DFT results

[transition-state theory on ωB97M-V//r2SCAN+rVV10] amorphous SiO2 with 4.1 OH groups per square nanometer, reaction O-H* + O-Si(nPr)Cl2* → (O)2Si(nPr)Cl* + HCl (later ligand exchange; following O-H* + Si(nPr)Cl3 → O-Si(nPr)Cl2* + HCl; the grafted Si is bonded to one O of the surface), in-plane supercell area 1.45 nm² (remark: r2SCAN+rVV10 missed its lab check on barriers; a higher saddle may lie on the way; one patch of a glass that a learned potential made): common logarithm of the reaction rate constant over the barrier (s⁻¹) at T = 100 °C = -6.5, common logarithm of the reaction rate constant over the barrier (s⁻¹) at T = 200 °C = -2.7, common logarithm of the reaction rate constant over the barrier (s⁻¹) at T = 300 °C = -0.2, common logarithm of the reaction rate constant over the barrier (s⁻¹) at T = 400 °C = 1.5